Computed values

Calculations on cubic LiMnCoSb (F-43m, no. 216) with DFT-r2SCAN yield a bulk modulus B of 110 GPa.